With transition-state theory on optB88-vdW//r2SCAN+rVV10, we obtain for the reaction MoCl5 → MoCl4* + Cl* at a full inhibitor layer of aniline (bound by aniline → C6H6N* + ½ H2; 3.3 per nm²) on clean Ru(10-10) surface (cell footprint 0.92 nm², gas pressure set to 10 Pa) (remark: not checked against measurements; each molecule is taken to wait as the bound ion; its electronic state is in doubt; r2SCAN+rVV10's magnetism here may be an artefact; the adsorbed precursor is ionized, so this holds only at about one per cell; the inhibitors move aside, over an unknown barrier; with estimated vibrations) a log10 of the rate constant of the reaction from the adsorbed state in s⁻¹ (400 °C) of 3.5.
Calculations on the reaction [C4H9S]* + Si2Cl6 → Cl* + [C4H9S]Si(SiCl3)Cl2 at a full inhibitor layer of butanethiol (bound by BuSH → C4H9S* + ½ H2; 6.1 per nm²), less one molecule per cell, on clean W(110) surface (surface cell area 1.48 nm²) with rev-vdW-DF2//r2SCAN+rVV10 (remark: not checked against measurements; from a constrained structure, not a true saddle; the reference layer relaxed to a lower form; the top may be a constrained point on the way into the layer) yield a transition-state energy (relative to the separated reactants) of 1.43 eV.
With rev-vdW-DF2//r2SCAN+rVV10, we obtain for the reaction O-[C10H23Si]* + Hf(NMe2)4 → O-Hf(NMe2)3* + [C10H23Si]NMe2 (Hf(NMe2)4 = tetrakis(dimethylamido)hafnium) at a full inhibitor layer of (dimethylamino)dimethyl(octyl)silane (bound by SiMe2(nOct)(NMe2) + H* → SiC10H23* + C2H7N; 2.8 per nm²) on amorphous SiO2 with 4.1×10¹⁴ OH/cm² (surface cell area 1.45 nm²) (remark: not checked against measurements; one patch of a glass that a learned potential made; the slab has a lower form) a transition-state energy (relative to the separated reactants) of 2.17 eV, an activation barrier (from the adsorbed state) of 3.05 eV, a reaction energy (from the separated reactants to the adsorbed products) of 1.41 eV and a reaction energy (from the separated reactants to the separated products) of 0.73 eV.
With rev-vdW-DF2//r2SCAN+rVV10, we obtain for the reaction [C2H5S]* + Mo(CO)6 → [C2H5S]Mo(CO)5* + CO at a full inhibitor layer of ethanethiol (bound by EtSH → C2H5S* + ½ H2; 5.0 per nm²), less one molecule per cell, on clean TiN (100) facet (surface cell area 1.78 nm²) (remark: not checked against measurements) a transition-state energy (relative to the separated reactants) of 0.53 eV and an activation barrier (from the adsorbed state) of 0.93 eV.
With rev-vdW-DF2//r2SCAN+rVV10, we obtain for bis(ethylbenzene)molybdenum adsorbed on monoclinic HfO2(-111) chlorinated to 2.3 Cl/nm² at terminal sites and 6.9 Cl/nm² at bridging sites (surface cell area 1.31 nm²) (remark: not checked against measurements; an electron probably moves on adsorption; includes the strain of a crowded layer) a molecular adsorption energy (negative if bound) of -0.91 eV.
With r2SCAN+rVV10, we obtain for the reaction HfCp(NMe2)3 → C11H22HfN3* + H* (by C-H scission; HfCp(NMe2)3 = (cyclopentadienyl)tris(dimethylamido)hafnium) on clean Cu(100) surface (surface cell area 1.01 nm²) (remark: this method missed its lab check on barriers; crowded by its periodic images; the adsorbed molecule has a nearly broken bond) an activation barrier (from the adsorbed state) of 1.20 eV.
Calculations on H2O adsorbed on a full inhibitor layer of acetylacetone (enol) (bound by Hacac → C5H7O2* + H*; 2.6 per nm²) on bare C54-TiSi2(001) (1.57 nm² cell, gas at 10 Pa) with transition-state theory on rev-vdW-DF2//r2SCAN+rVV10 (remark: r2SCAN+rVV10 missed its lab check on layers' densities and losses; includes a rearrangement of the surface; the slab has a lower form) yield a log10 of the equilibrium fractional coverage by the intact molecule, ignoring reactions (250 °C) of -8.4.